Formula & Space group & System & Theory & Remark & Result \\
\hline
C6H4BrNO3 & P21/c & - & r²SCAN+D3(BJ) & - & hole mass (harmonic mean over directions) 1.419 m_e \\
triclinic C10H20MgO12 & No. 2 & - & optB88-vdW & doubtful & hole mass (harmonic mean over directions) 4.465 m_e \\
orthorhombic Ba3SrGe2O8 & No. 38 & under +4.5% shear between [100] and [010] & r2SCAN meta-GGA & - & hole mass (harmonic mean over directions) 1.921 m_e; energy relative to the unstrained cell 5.194 meV/atom; shear stress 2.561 GPa \\
tetragonal BaAgSbO4 & No. 112 & - & DFT (PBEsol) & doubtful & hole mass (harmonic mean over directions) 2.411 m_e \\
trigonal InAl3As2P2 & No. 156 & -1.5% uniaxial deformation along [11-20] & DFT (PBEsol) & - & hole mass (harmonic mean over directions) 0.301 m_e; energy relative to the unstrained cell 1.756 meV/atom; uniaxial stress, positive in tension -1.600 GPa \\
BiVO4 & Cmcm & - & DFT (PBEsol) & - & hole mass (harmonic mean over directions) 1.819 m_e; median energy of the optical transitions 5.778 eV \\
rhombohedral potassium cyanide (KCN) & No. 160 & at p = 10 GPa & DFT-LDA & - & hole mass (harmonic mean over directions) 2.625 m_e \\
monoclinic C2H6N4Se2 & No. 14 & at p = 3 GPa & r²SCAN+D3(BJ) & doubtful: two programs disagree under rVV10 & hole mass (harmonic mean over directions) 1.300 m_e \\
orthorhombic BNH5Br & No. 36 & - & r²SCAN+rVV10 & doubtful & hole mass (harmonic mean over directions) 1.481 m_e \\
triclinic Be2SnSiPAs3 & No. 1 & - & r2SCAN meta-GGA & - & hole mass (harmonic mean over directions) 0.230 m_e \\
tetragonal Ba2Sr2Se3Te & No. 139 & at p = 6 GPa & HSE06 hybrid DFT & doubtful & hole mass (harmonic mean over directions) 0.379 m_e \\
monoclinic bismuth tetroxide (BiO2) & No. 15 & - & optB88-vdW & - & hole mass (harmonic mean over directions) 2.017 m_e \\